formula; symmetry; theory; result; experiment
CuAuSn8; C222; LDA; "mass density 8.574 g cm⁻³; average nearest-neighbor distance ⟨d_NN⟩ 2.746 angstrom; a 6.367 angstrom; lattice parameter b 11.55 angstrom; c 6.377 angstrom; mean Cu-site bond distance (CN = 8) 2.736 angstrom"; -
copper(II) oxide; P4/nmm, No. 129; rev-vdW-DF2; "mass density 5.592 g cm⁻³; average nearest-neighbor distance ⟨d_NN⟩ 1.946 angstrom; a 3.839 angstrom; c 3.205 angstrom; shortest Cu nearest-neighbor distance 1.946 angstrom"; CuO (tenorite, C2/c): density 6450 kg/m³